DFT results

Q: What does HSE06 on r2SCAN geometries give for a Ga atom (bonded to 4 O; 2.84 Å from the defect) at interstitial H (charge -1; as H on metal; nearest metals In at 1.7 Å, Ga at 2.8 Å, Ga at 3.5 Å and Zn at 3.7 Å) in amorphous InGaZnO4 of low density (4.75 g/cm³) (remark: such values missed their lab check; a learned potential made the glass; usually not the lowest form at this charge; the sign means little, as η is near 1)?
A: The ⁷¹Ga quadrupole coupling C_Q (eQV_zz/h) is 23.4 MHz.